Calculated properties

We ran hybrid DFT (HSE06) on In on Si's site with added H near the interface of pseudomorphic Si0.75Ge0.25 on Si(001) (3.4 Å into the Si from interface 1) (remark: one site in one model; shallow levels aren't counted) and found that its defect charge q stable over the whole Si0.75Ge0.25 bandgap is 0.00 e. We ran hybrid DFT (HSE06) on Ge on Si's site near the interface of SiO2 on Si0.75Ge0.25(110) strained to Si (5.0 Å into the amorphous SiO2 from interface 1, at a site bonded to 4 O) (remark: one site in one model; shallow levels aren't counted) and found that its defect charge q stable over the whole Si0.75Ge0.25 bandgap is 0.00 e.